First-principles data

Sc2SiSe (space group Cmcm); DFT (r2SCAN); density: 4.26 g/cm³; energy above competing phases: 4 meV/atom; cohesive energy: 5.18 eV/atom; states at Fermi level: 0.45 per eV per atom
V-Fe-Ga compound V6FeGa (space group Pm-3); DFT (r2SCAN); density: 6.90 g/cm³; energy above competing phases: 20 meV/atom; cohesive energy: 4.60 eV/atom; states at Fermi level: 0.66 per eV per atom
hafnium zirconium carbide (Hf2ZrC2) (space group R-3m); DFT (r2SCAN); density: 10.32 g/cm³; energy above competing phases: 48 meV/atom; cohesive energy: 7.63 eV/atom; states at Fermi level: 0.49 per eV per atom
Zr35Ti36IrAl36 (space group R-3m); DFT (r2SCAN); density: 5.08 g/cm³; energy above competing phases: 57 meV/atom; cohesive energy: 5.03 eV/atom; states at Fermi level: 0.89 per eV per atom
CsSb4O6I (space group P6/mmm); r2SCAN+rVV10; density: 5.02 g/cm³; energy above competing phases: 37 meV/atom; cohesive energy: 3.98 eV/atom
tin oxide (Sn5O6) (space group P2_1/c); r2SCAN+rVV10; density: 6.04 g/cm³; energy above competing phases: 166 meV/atom; cohesive energy: 4.52 eV/atom
sodium vanadium oxide (NaV3O7) (space group Pmmn); DFT (r2SCAN); density: 3.48 g/cm³; energy above competing phases: 39 meV/atom; cohesive energy: 5.73 eV/atom
yttrium silver selenide (YAgSe2) (space group P2_12_12_1); r2SCAN+rVV10; density: 6.01 g/cm³; energy above competing phases: 12 meV/atom; cohesive energy: 4.64 eV/atom [expt.: density = 5.79 g/cm³ (orthorhombic, AgErSe2 type, X-ray density)]